Calculated properties

r2SCAN run on BaPtAuAl5 (Imm2) finished: interband ε_2 averaged over 800–2500 nm = 26